cuprite cuprous oxide, Li_{i} diffusion, charge state +1 by RPA+ on r2SCAN's orbitals (remark: this method missed its lab check) -> migration barrier in all three dimensions 0.06 eV
Mg2CdZnSe4 in No. 121, Ce-for-Cd substitution, at the defect's most favorable μ limit by r2SCAN+rVV10 with HSE06 band edges (remark: further charges may be stable) -> formation energy (charge +2, Fermi level at VBM) -0.06 eV, formation energy (charge +1, Fermi level at VBM) -0.24 eV
(011) Ba3SrMo4O16 surface in No. 1, terminated by 2 O over 2 O and Ba2Mo2, from the bulk band edges by HSE06 -> CBM depth below vacuum 2.43 eV
(111) double perovskite Ba2MgMoO6 surface, terminated by a half layer of Mg over BaO3, from the bulk band edges by HSE06 -> ionization potential 4.85 eV
bixbyite scandium oxide, Ni_{i} diffusion, charge state +2, unpaired electrons: 2 by HSE06 -> energy barrier for three-dimensional migration 1.87 eV
GaN (gallium nitride), complex of a Fe-for-Ga substitution and a F-for-N substitution by r²SCAN -> charge-state transition level (+2/+1) referenced to the VBM 0.75 eV
BiCoSeO6 in P-31c, (10-10) surface, ending in Co (out of CoSe) over half a plane of O, half a plane of O, Se (out of CoSe) and Bi2O4, from the bulk band edges by HSE06 -> CBM depth below vacuum 4.05 eV
(01-15) delafossite copper gallium oxide surface in No. 166, terminated by a half layer of Cu over O, from the bulk band edges by HSE06 -> ionization potential 5.35 eV
(100) C15H12CoN6O3 surface in No. 2, terminated by N (out of CNH2) over N, C (out of C3NH), C, C, 2 C, H, C2NH (out of C3NH), C, C, NH, CH2 (out of CNH2) and H by r2SCAN+rVV10 -> Co magnetic moment (topmost sites, within atomic spheres) 2.56 μB
CaPdBN in P4/nmm, (101) surface, ending in Ca over Pd by r²SCAN -> perpendicular relaxation of the outermost calcium atoms away from the slab's central plane -0.38 Å
InNbO4 (indium niobate) in No. 12, vacant In site by r2SCAN with HSE06 band edges (remark: further charges may be stable) -> PL band width W(300 K) for electron capture by the +1 state 0.83 eV
Be5Te3Se2 in I-4m2, interstitial Be by r2SCAN with HSE06 band edges (remark: further charges may be stable) -> charge-state transition level (+2/+1) referenced to the VBM 1.30 eV, charge-state transition level (+2/+1) under the CBM 1.35 eV, charge-state transition level (+1/0) referenced to the VBM 2.07 eV, charge-state transition level (+1/0) under the CBM 0.58 eV
Ag2Al2Te3Se in C2, Se vacancy by r2SCAN+rVV10 with HSE06 band edges -> zero-phonon line (ZPL) for hole capture at q = -1 1.47 eV, Franck–Condon shift for hole capture at charge -1 0.20 eV, mean phonon energy Eph for capture of a hole by the -1 charge state 20 meV, lower bound on the Huang–Rhys factor S for hole capture in charge state -1 10.1, crossing-point barrier for nonradiative multiphonon hole capture by the center in charge state -1 2.04 eV, emission maximum assuming radiative hole capture by a center of charge -1 1.28 eV
SrSeO3 (strontium selenite) in No. 14, Y-for-Sr substitution, at the defect's most favorable μ limit by r2SCAN+rVV10 with HSE06 band edges -> formation energy (charge +1, Fermi level at VBM) -1.44 eV, formation energy (charge 0, Fermi level at VBM) 2.56 eV, formation energy (charge -1, Fermi level at VBM) 5.70 eV
Tb3CuSiSe7 in No. 173, Mg-for-Tb substitution by r2SCAN with HSE06 band edges (remark: further charges may be stable; 4f levels left out) -> charge-state transition level (0/-1) referenced to the VBM 0.43 eV, charge-state transition level (0/-1) under the CBM 1.92 eV
CuPdSbS3 in P212121, Cu on Pd's site by r2SCAN with HSE06 band edges -> N_unpaired (q = +1) 0.00, N_unpaired (q = 0) 1, N_unpaired (q = -1) 0.00